First-principles data

Calculations on Fe4NiAl5 (P4/mmm) with WC (remark: doubtful: it includes the strain energy of another functional's geometry) yield a heat of formation of -0.43 eV/atom. Calculations on MnZnF4 (C2/c) with DFT (PBEsol) yield a heat of formation of -2.21 eV/atom. With DFT-LDA, we obtain for AlSr2NbO6 (P4/mmm) (P4/mmm order with 67% unlike pairs) (remark: doubtful: it includes the strain energy of another functional's geometry) a heat of formation of -3.38 eV/atom. Calculations on CdZn3SnO6 (R3m) with DFT (PBEsol) yield a heat of formation of -1.37 eV/atom. Calculations on SnGe3SSe3 (I4mm) with DFT (r2SCAN) yield a heat of formation of -0.19 eV/atom. With hybrid DFT (HSE06), we obtain for Cs2TlI3 (Immm) a heat of formation of -1.43 eV/atom. With DFT (r2SCAN), we obtain for ScTiCo2 (P4/mmm) a heat of formation of -0.41 eV/atom. Calculations on LiCrSe2 (R-3m) with RPA@PBEsol (remark: doubtful: it includes the strain energy of another functional's geometry) yield a heat of formation of -1.01 eV/atom. With BEEF-vdW, we obtain for TaCo (Pnma) a heat of formation of -0.20 eV/atom. Calculations on SrZn5Se6 (C2/m) with hybrid DFT (HSE06) yield a heat of formation of -0.81 eV/atom. With DFT (r2SCAN), we obtain for Ni7Si (Fm-3m) (remark: doubtful: it includes the strain energy of another functional's geometry) a heat of formation of -0.20 eV/atom. Calculations on Ba2Mg4PdPt (Pm) with DFT (r2SCAN) yield a heat of formation of -0.53 eV/atom. With PET-OMAD-S (machine-learned potential), we obtain for Sc2ZnSnN4 (Pm) a heat of formation of -0.90 eV/atom. Calculations on Ir2RhSe8 (P-1) with DFT (PBEsol) yield a heat of formation of -0.37 eV/atom. With mBEEF, we obtain for CuAlSSe (Pc) (P1 order with 50% unlike pairs) (remark: doubtful: it includes the strain energy of another functional's geometry) a heat of formation of -0.82 eV/atom. Calculations on C4H10F4GeS2 (P21/c) with r2SCAN+rVV10+SOC yield a heat of formation of -0.79 eV/atom.